Task: estimate the DFT-HSE06 result for C on Si's site near the interface of SiO2 on the polar faces of 4H-SiC (1.4 Å into the 4H-SiC from interface 2, the C face, (000-1), of 4H-SiC against SiO2) (remark: one site in one model; a metastable level; includes a wider rearrangement of the stack; this method missed its lab check).
Answer: ε(+2/+1) − E_VBM, 4H-SiC 1.13 eV